First-principles data

HfInSe (P4/nmm)
functional: MACE-MPA-0 (machine-learned potential)
remark: without LO-TO splitting
top zone-centre optical mode: 194 cm-1

CsRbCdSnCl6 (R3)
functional: PBEsol
remark: without LO-TO splitting
top zone-centre optical mode: 260 cm-1

Al2GaAs3 (C222_1, no. 20)
functional: GFN1-xTB (tight binding)
remark: without LO-TO splitting
top zone-centre optical mode: 351 cm-1

ScSb3STe5 (Pm)
functional: r²SCAN+D3(BJ)
remark: without LO-TO splitting
top zone-centre optical mode: 239 cm-1